A neutral Ir-on-Al antisite defect (Ir_Al) (site 2 of 2) in Al4GaIr5 (space group P4/mmm) (40-atom cell, from the pure elements) was studied in HSE06 (remark: doubtful: it includes the strain energy of another functional's geometry), where its ΔEf equals 4.13 eV. Pb2SeTe (space group P4/nmm) was studied in HSE06, where its a-axis length equals 4.496 angstrom, its unit-cell parameter c equals 12.70 angstrom, its theoretical density equals 8.037 g/cc, its average nearest-neighbour interatomic distance equals 3.097 angstrom and its closest atom–atom distance equals 3.063 angstrom. Within PBEsol, Cd3Se2Te3Zn2 (space group Cm) is found to have a Hill-averaged shear modulus GH of 17.90 GPa, a VRH-averaged elastic modulus E of 47.80 GPa, a highest zone-center phonon frequency of the computed cell of 199.8 cm⁻¹, an energy relative to the composition-weighted average of Cd3Zn2Se5 and Cd3Zn2Te5 in their Cm forms of 13.47 meV atom⁻¹, a νH of 0.335 and an isotropic aggregate VP of 3.537 km s⁻¹. Within LDA, a (1 1 1) slab of AuCu3-type Tl3Y (5.4 Å film) (remark: doubtful) is found to have a density of electronic states g(E) within roughly 0.2 eV on either side of the Fermi level of 0.728 states/eV per atom. A sheet of Bi2GeS4 (space group R-3m) (1 layer) was studied in r2SCAN, where its hole eff. mass (directional harmonic avg.) equals 1.034 m₀. A neutral Ag-site vacancy (V_Ag) (site 1 of 2) in Ag2Pd (space group Pnma) (36-atom cell, Pd-rich) was studied in SOGGA (remark: doubtful: it includes the strain energy of another functional's geometry), where its ΔEf equals 1.50 eV. Within PET-OMat-S (machine-learned potential), Al5Co2IrNi2 (space group P4mm) (remark: without LO-TO splitting) is found to have a highest phonon wavenumber at q = 0 (without LO–TO splitting) of 410 cm⁻¹. In2Ga6As2Bi5Sb (space group Fmm2) was studied in PET-OMAD-S (machine-learned potential), where its formation energy equals -0.01 eV per atom. Within v2-sregTM, AgCa2Cu3Sn4 (space group C222) is found to have a density of electronic states g(E) within roughly 0.4 eV on either side of the Fermi level of 0.390 states/eV per atom. Ga on the Sn site (Ga_Sn) in BRh3Sn (space group I4/mcm) (1 in 6) was studied in optB88-vdW, where its density of electronic states g(E) within roughly 0.4 eV on either side of the Fermi level equals 0.542 states/eV per atom. Ga on the Sn site (Ga_Sn) (next to 4 Si) in Ge3Si2Sn3 (space group Pmm2) (1 in 12) was studied in PBEsol, where its substitution energy equals -0.21 eV. Within HSE06, Pb5S2SeTe2 (space group C2) is found to have a theoretical largest eigenvalue gap in the neighborhood of the Fermi level of 0.815 eV and a theoretical energy gap between occupied and unoccupied states of 0.815 eV. Se on the Cl site (Se_Cl) in Cl6HgMnRb2 (space group I4/mmm) (1 in 18) was studied in PBEsol (remark: not the ground state), where its a-axis length equals 7.231 angstrom, its unit-cell parameter c equals 10.27 angstrom, its average nearest-neighbor distance at the 2-coordinate dopant site equals 2.428 angstrom and its per-atom volume change ΔV/V0 equals 0.989 %. Ta on the Nb site (Ta_Nb) (next to 6 S) in Nb2Pt3S6Se4 (space group P3m1) (1 in 6) was studied in r2SCAN+rVV10 (remark: doubtful), where its unit-cell parameter c equals 28.34 angstrom. As2CrSc (space group R-3m) was studied in r2SCAN, where its density of electronic states g(E) within roughly 0.2 eV on either side of the Fermi level equals 0.117 states/eV per atom, its spin polarization ratio near the Fermi energy equals -7.61 % and its largest local spin magnetic moment μ_spin equals 3.179 Bohr magnetons. Within SevenNet-l3i5 (machine-learned potential), Ta3NbCo4P4 (space group Pm) is found to have a formation energy of -0.87 eV per atom. Within HSE12s, a (1 1 0) slab of Ag8MgSn2 (space group C2/m) (7.9 Å film) is found to have a theoretical band gap of 0.00 eV. Within HISS, a (1 0 0) slab of Au2Cu8Si (space group C2/m) (6.3 Å film) is found to have a theoretical band gap of 0.00 eV. Within HISS+SOC, a (1 0 0) slab of Na2O4PTl (space group I-42m) (5.6 Å film) is found to have a theoretical direct gap Eg,dir of 4.882 eV. A (0001) slab of Ag3Mg (space group P6_3/mmc) (7.1 Å film) was studied in PBEsol, where its specific surface energy equals 0.98 J m⁻². A (001) film of DyGeTi (about 8 Å thick, with Lu for the outermost Dy) was studied in HSE06, where its density of electronic states g(E) within roughly 0.2 eV on either side of the Fermi level equals 0.449 states/eV per atom. W substituting for Zr in Ca4Zr3TaN8 (space group R-3m) (1 in 6) was studied in HSE06, where its density of electronic states g(E) within roughly 0.4 eV on either side of the Fermi level equals 0.160 states/eV per atom. Within r2SCAN+D3(BJ)-ATM, ZrS2I2 (space group C2/m) is found to have a hole eff. mass (directional harmonic avg.) of 1.964 m₀. Within r2SCAN+D3(BJ)-ATM, LuO6ScY2 (space group P-6m2) is found to have a theoretical band gap of 3.53 eV. Within HSE06, Au on the Sn site (Au_Sn) in Al4O7Sn (space group Pmn2_1) (1 in 4) is found to have a substitution energy of 4.51 eV. BaSrLa2CoTe2O12 (space group R3) was studied in MACE-MPA-0 (machine-learned potential), where its bulk elastic modulus equals 96 GPa. A (1 0 0) slab of Al5CoNi4 (space group C2/m) (11.7 Å film) was studied in r2SCAN+rVV10, where its density of electronic states g(E) within roughly 0.2 eV on either side of the Fermi level equals 0.503 states/eV per atom. CuNiRhZn (space group F-43m) was studied in r2SCAN, where its density of electronic states g(E) within roughly 0.2 eV on either side of the Fermi level equals 1.178 states/eV per atom and its mean Fermi speed equals 2.457 10⁵ m/s. A (010) film of F4MgPd (about 13 Å thick ({110} on the underlying tetragonal axes), with H for the outermost F) was studied in HSE06, where its density of electronic states g(E) within roughly 0.2 eV on either side of the Fermi level equals 0.243 states/eV per atom. Within rMS-RPBEl, a (0 1 0) slab of Hg2S3Zn (space group Cmc2_1) (3.5 Å film) is found to have a theoretical band gap of 1.60 eV. Zr2WCrMo2 (space group C2/m) was studied in rSCAN, where its density of electronic states g(E) within roughly 0.4 eV on either side of the Fermi level equals 0.611 states/eV per atom. Sn on the In site (Sn_In) (next to 3 P and 1 Sb) in GaIn2P2Sb (space group Cm) (1 in 12) was studied in HSE06, where its theoretical largest eigenvalue gap in the neighborhood of the Fermi level equals 0.454 eV and its theoretical energy gap between occupied and unoccupied states equals 0.000 eV.